DFT results

HfGeO4 (Pmn2_1, #31) | DFT-PBEsol | hole mass (harmonic mean over directions): 3.229 m_e
RbCaBr2I (Pmma), +2.4% uniaxial strain along [001] | DFT (LDA) (remark: doubtful) | hole mass (harmonic mean over directions): 0.998 m_e